Simulation summary

Within WC, the (11-20) surface plane of trigonal Ga2AlP3 (P3m1, #156) (thickness t = 3.9 Å) (remark: doubtful: it includes the strain energy of another functional's geometry) is found to have a surface energy of 0.8 J/m2.
Within optB86b-vdW, the (0001) surface plane of D019 Zr3Al (thickness t = 10.0 Å) (remark: doubtful: it includes the strain energy of another functional's geometry) is found to have a surface energy of 1.9 J/m2.